First-principles data

[r2SCAN+rVV10] an α-In2Se3-type monolayer of Ga2SeTe2 (Te-Ga-Se-Ga-Te from the bottom), lowest form kept from a search in a 1×1 cell, on the polar form's lattice, space group Amm2 (remark: not checked against measurements; the gap closes away from the polar form, so it's sensitive to the k-mesh; the polar form has no barrier to reversal; only roughly relaxed, and may have returned to the polar or another known form): energy relative to the polar form = -146.00 meV per 5-atom cell
[r2SCAN+rVV10] α-In₂Se₃-type Ga₂S₂Se QL, atomic order S-Ga-Se-Ga-S (bottom first), in a form with both metals fourfold, on the polar form's lattice (remark: not checked against measurements): energy relative to the polar form = 68.34 meV per 5-atom cell